DFT results

At the HISS level, a (001) slab of orthorhombic Sr2SiO4 (#70) (d_slab = 12.9 Å) shows a theoretical Eg^dir of 5.837 eV.
At the r2SCAN level, a (100) slab of monoclinic CoGe2 (#12) (d_slab = 7.2 Å) shows a specific surface energy of 1.1 J m-2.
According to PBEsol, tetragonal ordered PbSe0.5Te0.5 (#141) has a formation enthalpy of -0.4 eV/atom.
At the PBEsol level, V(Pd)[0] (site 3 of 3) in tetragonal La2Pd4Ga3Al (#115) (30-atom supercell) shows a density of states N(E) averaged over approximately EF ± 0.4 eV of 0.710 states/eV per atom.
According to rVV10, V(Hf)[0] (site 3 of 3) in monoclinic Hf3ZrS6Se2 (#6) (24 atoms per supercell, pure elements as reference) has a formation energy of 6.4 eV.
According to PBEsol, V(Ca)[0] in rorisite (CaFCl) (#129) (biaxially strained by +1.2% in the (001) plane, cell of 24 atoms) has a total magnetic moment per cell of 2 Bohr magnetons and a largest single-site spin moment (m_max) of 0.273 Bohr magnetons.
According to HISS, the (100) surface of CdHg2Zn2Te5 (I-4m2) (8.9 Å film) has an electron affinity χ of 3.8 eV.
According to HSE06, V(Cs)[0] in orthorhombic CsPO3 (#62) (40 atoms per supercell, pure elements as reference) (remark: doubtful: it includes the strain energy of another functional's geometry) has a formation energy of 6.3 eV.
At the rev-vdW-DF2 level, Pb(Bi) (site 1 of 2) in rhombohedral MgBiO3 (#146) (7.14% Pb doping) shows a theoretical widest gap in the density of states around EF of 0.591 eV and a theoretical HOMO-LUMO gap of 0.000 eV.
At the vdW-DF-C09 level, Pd substituting for Sn in NiAs-type SnCu (P63/mmc) (6.25% Pd) shows a density of states N(E) averaged over approximately EF ± 0.4 eV of 0.350 states/eV per atom.
According to PET-MAD-S 1.6 (machine-learned potential), the (110) surface of RhAg3Zn4 (P4/mmm) (4.3 Å film) has a specific surface energy of 1.1 J m-2.
According to PBEsol, Cd(Cr) in monoclinic MnCrF5 (#15) (25% Cd doping) has a total magnetic moment per cell of 28 Bohr magnetons and a largest single-site spin moment (m_max) of 4.079 Bohr magnetons.
According to r2SCAN+rVV10, P(Se) (site 1 of 3) in trigonal CdHgSeTe (#156) (sublattice concentration 1/9) has a ΔE_sub of 1.4 eV.
At the r2SCAN level, orthorhombic LuScMn4C4 (#22) shows a density of states N(E) averaged over approximately EF ± 0.4 eV of 0.668 states/eV per atom.
According to OFR2, Al substituting for Ni in HfCoNiSi3 (R3m) (1 in 4) has a density of states N(E) averaged over approximately EF ± 0.4 eV of 0.412 states/eV per atom.
According to r2SCAN, a (110) slab of NbO-type WN (d_slab = 3.9 Å) has a work function φ of 3.8 eV. As measured, WN (phase not stated) has a work function of 5 eV (capacitor top electrode material).